Simulation summary

polar orthorhombic Hf₀.₅Zr₀.₅O₂(111) thin film (space group Pca2_1) with iridium (111) top and bottom electrodes shorted together, 6 cation planes thick, ordered alloy, fcc Ir strained to fit the film, abrupt single-domain model, polarization counted from cubic fluorite, with 1/2 N added for each outermost cation at its top interface, polarized away from the top interface by PBEsol on r²SCAN+rVV10 geometries (remark: not checked against measurements) -> shift in the top-electrode electron injection barrier, referenced to the stoichiometric interface 0.63 eV